First-principles data

We ran r²SCAN on an ordered alloy formed by replacing 1 out of every 2 Si atoms with Ge in silicon (Si) in Fd-3m (charge-neutral SiGe cell with F-43m symmetry, sheared on the (111) plane in the [11-2] direction, remaining stresses relaxed to zero) and found that its strain along the plane normal under 21% shear is 0.2 %, its strain along the plane normal under 24.5% shear is 0.1 %, its strain along the plane normal under 28% shear is 0.0 %, its strain along the plane normal under 31.5% shear is -0.3 %, its strain along the plane normal under 35% shear is -0.7 % and its strain along the plane normal under 38.5% shear is -1.0 %.
When Ba-substituted perovskite SrTiO3 (4 Ba on Sr sites per 8 formula units) (one quasi-random cell, (001) film at -3% biaxial strain, space group P42mc, pseudocubic axes a ≤ b) is calculated with PBEsol on r2SCAN+rVV10 geometries (remark: not checked against measurements; for one orientation of the dopants), the a-axis Born effective charge averaged over the Ti atoms is 6.96 e, the mean Born charge of titanium in the b direction is 6.96 e, the avg. Ti Born effective charge (BEC, cc component) is 4.91 e, the a-axis Born effective charge averaged over the O atoms is -3.20 e, the mean Born charge of oxygen in the b direction is -3.20 e and the avg. O Born effective charge (BEC, cc component) is -2.57 e.
When t-phase Hf0.5Zr0.5O2 (P42/nmc) with 3.12% Ca (cation-site basis) and 1.56% compensating O vacancies (O-site basis) (zero external stress, random alloy modelled by one Zr16Hf15CaO63 SQS) is calculated with LDA (remark: not checked against measurements), the shortest cell edge in the pseudocubic setting is 5.026 angstrom, the intermediate axis length of the pseudocubic unit cell is 5.027 angstrom and the longest cell edge in the pseudocubic setting is 5.098 angstrom.
We ran a collision-limit estimate on ωB97M(2)//PBE0-D3(BJ) on the gas-phase reaction CrO2(NEtMe)2 → CrO2(NEtMe) + NEtMe (remark: not checked against measurements; far from the other functionals) and found that its upper limit of log10 k∞ (k∞ in s⁻¹) at 200 °C is -11.2, its upper limit of log10 k∞ (k∞ in s⁻¹) at 300 °C is -5.7 and its upper limit of log10 k∞ (k∞ in s⁻¹) at 400 °C is -1.8.